Calculated properties

## Mo(110), with half a layer of O in threefold hollows (2×1), C atom (bonded to 3 H and N; one of 6 alike) of intact adsorbed ZrCp(NMe2)3, coverage 0.89 per nm²
r2SCAN on r2SCAN+rVV10 geometries results
remark: at best metastable, as a reacted form is lower
ground-state Bader charge of C: 0.30 e
Bader atomic charge q(C) in the core-hole final state, hole charge counted: -0.81 e
Bader electron gain ΔN of the adsorbate in response to core ionization (overestimates the transferred charge): 0.52
CLS_max − CLS_min for C 1s over like atoms (initial state): 0.48 eV

## hydroxylated (-111) face of monoclinic-phase HfO$_2$ bearing 2.3 terminal and 2.3 bridging OH groups per square nanometer, C atom (in C2H3O2; bonded to 2 O and C) of reacted acetic acid (split into C2H3O2 (on Hf) and H (on O)), coverage 0.76 × 10¹⁴ cm⁻²
r2SCAN on r2SCAN+rVV10 geometries results
remark: other products may be lower; less sure, as electrons probably drifted into a level that the hole pulls down
Bader atomic charge q(C) in the core-hole final state, hole charge counted: 0.48 e
Bader electron gain ΔN of the adsorbate in response to core ionization (overestimates the transferred charge): 0.28